Ta5Mo4Ni (space group P4/mmm) / SevenNet-0 (machine-learned potential) / ΔEf -0.27 eV atom⁻¹
In₂OSc₆ (space group Fm-3m) / MACE-MPA-0 (machine-learned potential) / ΔEf -0.96 eV atom⁻¹
GeNi₆Si₃Ti (space group Amm2) / LDA (remark: doubtful: it includes the strain energy of another functional's geometry) / ΔEf -0.62 eV atom⁻¹
HfPtS₃Se (space group Pm), 2D form, layer count 1 / r2SCAN+D3(BJ) / ΔEf -1.00 eV atom⁻¹